Task: estimate the r²SCAN result for the recoil ejection of F from the surface of Si(111), with one H on each top Si atom, then modified (added HF: 1.7 per nm²) (kick along the outward normal to the F atom, which has 1 F-Si bond to the surface and lies 0.10 Å below the highest atom, 1.15 nm² cell at 0 K) (remark: on a coarse k-mesh that may miss the band edges).
Answer: calculated pre-recoil slab bandgap 1.53 eV

Task: estimate the r²SCAN result for the recoil ejection of TiF from the surface of fluorinated anatase TiO2(001), with 4.7 terminal F per nm² (T = 0 K, supercell area 1.28 nm², outward normal recoil of the whole TiF species, with its Ti atom 1.45 Å deeper than the topmost atom and 4 Ti–O bonds to the surface) (remark: on a coarse k-mesh that may miss the band edges).
Answer: calculated pre-recoil slab bandgap 2.87 eV

Q: What does r²SCAN give for the recoil ejection of Hf from the surface of initially bare amorphous HfO2, with O replaced by 2 Cl at 0.8 per nm² (θ = 0° kick along the outward normal to Hf, anchored by 5 Hf-O and 1 Hf-Cl bonds, 1.50 Å below the highest atom, 1.19 nm² cell, 0 K) (remark: a learned potential made the glass; on a coarse k-mesh that may miss the band edges)?
A: The calculated pre-recoil slab bandgap is 4.40 eV.

Task: estimate the r²SCAN result for the recoil ejection of H2O from the surface of SiO2 α-cristobalite (101) with 4.9 Q3 silanols per nm², subsequently modified by adding 1.2 HF per nm² (outward-normal kick to the whole H2O, not covalently bound, H 0.12 Å below the topmost atom, 1.63 nm² surface cell at 0 K) (remark: on a coarse k-mesh that may miss the band edges).
Answer: calculated pre-recoil slab bandgap 6.38 eV

Task: estimate the r²SCAN result for the recoil ejection of F from the surface of bare buckled-dimer Ge(100)-p(2×2) + F (1.6 nm⁻²) (F knocked outward at 0° to the surface normal, no atom higher, 1 F-Ge bond to the substrate, 1.28 nm² supercell at 0 K) (remark: on a coarse k-mesh that may miss the band edges).
Answer: calculated pre-recoil slab bandgap 0.58 eV